Calculated properties

Task: estimate the r²SCAN with spin–orbit coupling result for hole transport in Ba2BiInS5 in Cmc21.
Answer: absolute Seebeck coefficient S(T = 900 K) at doping level N = 1e+18 cm⁻³ 696 uV/K, absolute Seebeck coefficient S(T = 900 K) at doping level N = 1e+19 cm⁻³ 498 uV/K, absolute Seebeck coefficient S(T = 900 K) at doping level N = 1e+20 cm⁻³ 301 uV/K and absolute Seebeck coefficient S(T = 900 K) at doping level N = 1e+21 cm⁻³ 110 uV/K